First-principles data

We ran harmonic transition-state theory on r2SCAN+rVV10//rev-vdW-DF2 on the loss of one F atom from adsorbed MoF₃ to the Mo(110) surface, leaving MoF₂* and F* (remark: the same calculation in rev-vdW-DF2 missed its lab check on barriers) and found that its log10 of the forward rate coefficient in s⁻¹ at 200 °C is 9.2, its log10 of the forward rate coefficient in s⁻¹ at 300 °C is 9.8, its log10 of the forward rate coefficient in s⁻¹ at 400 °C is 10.2 and its log10 of the reverse rate coefficient in s⁻¹ per surface site at 300 °C, for unit coverages of the reacting species is 5.3.

When the loss of one H atom from adsorbed NH₂N to the Ru(0001) surface, leaving NHN* and H* is calculated with harmonic transition-state theory on rev-vdW-DF2 (remark: this method missed its lab check on barriers), the log10 of the forward rate coefficient in s⁻¹ at 200 °C is 4.0, the log10 of the forward rate coefficient in s⁻¹ at 300 °C is 5.7, the log10 of the forward rate coefficient in s⁻¹ at 400 °C is 6.9 and the log10 of the reverse rate coefficient in s⁻¹ per surface site at 300 °C, for unit coverages of the reacting species is 4.2.